Simulation summary

Crystal; Symmetry; Functional; Result
Ir₄CoRe; Amm2, orthorhombic; r²SCAN; E_form -0.06 eV per atom
Ca₂PI; R-3m, rhombohedral; r2SCAN+rVV10; "volumetric mass density 3.38 g/cm3; E_compound − E_competing phases -67 meV/atom; cohesive energy (E_coh) 4.00 eV per atom"
AlPbF₇; Cmme, orthorhombic; r2SCAN+rVV10; first-stage gravimetric F₂ release capacity 5.2 %
ordered Cs₀.₅Li₀.₅PO₃; P1, triclinic; r²SCAN; "volumetric mass density 3.13 g/cm3; cohesive energy (E_coh) 5.05 eV per atom"